EAM (force field) gives CuAg$_{9}$ in #12 (remark: without LO-TO splitting) a top zone-centre optical mode of 183 1/cm.
PBEsol predicts that ordered Sr$_{0.8}$Ca$_{0.2}$O in #87 (remark: doubtful) has an effective mass of electrons of 0.51 m0.
rev-vdW-DF2 gives GeBiTe$_{3}$ in #11 a DOS within ~0.2 eV of E$_{F}$ of 0.559 states/eV per atom.
r²SCAN gives NiPt$_{4}$Co$_{2}$Mn in #10 (remark: doubtful: it includes the strain energy of another functional's geometry) a ΔE$_{f}$ of -0.25 eV per atom.